Computed values

Mn2Ni2N (Cmmm) by PBE -> density of states within about 0.2 eV of the Fermi level 0.732 states/eV per atom, spin polarisation near the Fermi level -25.58 %, largest spin moment on one atom 2.772 μB
MgGeSb2 (Pna21) by HSE06@PBE -> calculated smallest direct gap 0.937 eV
InGa₂PBi₂ (I4̄m2, tetragonal) by PBEsol -> density 6.656 g/cm³, mean distance to the nearest neighbour 2.617 Å, lattice constant a 4.320 Å, lattice constant c 18.80 Å, mean distance from the Bi site to its 4 nearest neighbours 2.774 Å
ordered In₀.₅Ga₀.₅N (I4̄2d, tetragonal) by PBEsol (remark: doubtful: it includes the strain energy of another functional's geometry) -> energy of formation -0.44 eV per atom